Computed values

crystal	space group	functional	electron-phonon coupling λ in r2SCAN
PtZnGe	R-3m	linear response in r2SCAN	0.49